Calculated properties

compound & symmetry & case & theory & remark & result \\
\hline
gas-phase dissociative ionization e⁻ + ZrCl(OMe)2 → Zr(OMe)2⁺ + Cl + 2 e⁻ & - & - & r2SCAN-D4//ωB97X-D3(BJ) & not checked against measurements & thermochemical threshold at 0 K 11.18 eV \\
monoclinic ZrO2 & P21/c & Mo on Zr's site, net spin 1 μB at charge +1 and 2 μB at charge 0 & DFT-HSE06 & such values missed their lab check & luminescence band width at 0 K for capture of an electron by the defect with charge +1 0.59 eV \\
gas-phase formation of Rh(CH$_{2}$CHCH$_{2}$)$_{2}$Cl and BCl$_{2}$CH$_{2}$CHCH$_{2}$ from Rh(CH$_{2}$CHCH$_{2}$)$_{3}$ and BCl$_{3}$ via ligand exchange & - & - & r2SCAN-D4//ωB97X-D3(BJ) & not checked against measurements & ΔH$_{TS}$ (298 K, singlet, step 1 of 2, vs. separated reactants) -5.2 kJ mol⁻¹ \\
one Re atom on free-standing monolayer 1H-WS2 with one W vacancy & - & where it lands, in a periodic sheet of 80 atoms & r2SCAN+rVV10 & the spin state depends on the k-mesh & top filled electronic level, measured from the vacuum level on the side where the atom sits -4.29 eV; E$_{LUMO}$ − E$_{vac}$ (atom side) -4.06 eV \\
an isolated pair of neutral Na and Au atoms & - & lowest electronic state found, relative to the separate atoms & scalar-relativistic Hartree-Fock & not checked against measurements & interaction energy ΔE$_{int}$ at 0.25 Å 8285.8 eV; interaction energy ΔE$_{int}$ at 0.3 Å 5303.8 eV; interaction energy ΔE$_{int}$ at 0.35 Å 3569.2 eV; interaction energy ΔE$_{int}$ at 0.4 Å 2499.1 eV; interaction energy ΔE$_{int}$ at 0.45 Å 1792.6 eV; interaction energy ΔE$_{int}$ at 0.5 Å 1305.8 eV \\
amorphous InGaZnO4 (cooled at 270 K/ps) & - & O atom (bonded to 1 In, 1 Ga and 1 Zn; 2.80 Å from the defect) at an O vacancy holding two H (charge +2; as one H on metal and a hydroxyl; the missing O was bonded to 2 Ga and 1 Zn; nearest metals Ga at 1.8 Å, Zn at 1.9 Å, Ga at 2.4 Å, In at 2.8 Å and Zn at 3.6 Å) & DFT-r2SCAN & such values missed their lab check; a learned potential made the glass; includes a lasting rearrangement of the glass & C_Q(¹⁷O) 4.95 MHz; quadrupolar asymmetry 0.36 \\
Cu_i in amorphous Ti$_{38}$B$_{25}$N$_{37}$ & - & relaxed from the largest voids, mean over sites & RPBE on r2SCAN geometries & the same calculation in r2SCAN missed its lab check; a learned potential made the glass; the glass settled further at some sites; single hops understate the barrier to diffusion & migration barrier of the lowest-energy single hop, relative to its starting site 0.94 eV; E$_{sol}$(TS) of the lowest-barrier hop, ref. bulk Cu 2.01 eV \\
HfZrO4 & P21 & N on O's site, an ordered alloy, on the 2a site with 2 Zr + 1 Hf + 1 O neighbours at a mean 2.21 Å, with the pure elements as reservoirs & DFT-HSE06 & not checked against measurements & formation energy at the VBM for charge state 0 5.38 eV; formation energy at the VBM for charge state -1 7.58 eV \\
wurtzite aluminium nitride & P6$_{3}$mc, hexagonal & interstitial nitrogen, charge +2, spin 1/2, about C1 symmetry, nucleus: Al with 4 N at 1.82 to 1.93 Å, 1.93 Å from the atom with the most spin & DFT-HSE06 & - & ²⁷Al nuclear quadrupole coupling constant (NQCC) 21.2 MHz; η$_{EFG}$ 0.28; net spin within the atom's Voronoi cell 0.009 electrons; spin-up minus spin-down s occupation in the atom's PAW sphere 0.001 electrons; spin-up minus spin-down p occupation in the atom's PAW sphere 0.002 electrons; atomic d spin population ρ$_{d}$ (PAW sphere) 0.003 electrons \\
elementary step MoI$_{2}$* → MoI* + I* on N-covered Mo(110) with 10.7 preadsorbed N atoms per nm² & - & 1.12 nm² cell & rev-vdW-DF2 & this method missed its lab check on clean surfaces' barriers; the layer has a lower arrangement that the search missed; the barrier may be too high, as the path starts above the reactants' lowest state; the layer rearranges into a higher form than its reference, and a lower one may exist & ΔE$_{TS}$ relative to the clean surface (gas-phase reference for both) 1.71 eV \\
free-standing θ-Al$_{2}$O$_{3}$(100) slab (C2/m) with 6 cation layers & - & indexed on a 11.8 × 2.9 × 5.6 Å cell, at +2% biaxial strain, bare & HSE06 on r2SCAN+rVV10 geometries & not checked against measurements & specific surface energy (mean of both faces, relative to the equally strained crystal) 0.77 J/m^2; energy relative to the bulk α (corundum, R-3c) phase without strain 197.6 meV per cation; energy of the equally strained crystal that it was cut from relative to the bulk α (corundum, R-3c) phase without strain 61.6 meV per cation; absolute value of the vacuum-level discontinuity across the film 0.00 eV \\
CoCp2 adsorbed on Si0.5Ge0.5(100)-(2×1), with one Cl on each dimer atom & - & coverage 0.82 per nm², intact & r2SCAN+rVV10 & not checked against measurements; the gap nearly closes, so it's sensitive to the cell and method; one random arrangement of the alloy & adsorption energy E$_{ads}$ (negative = exothermic) -0.99 eV \\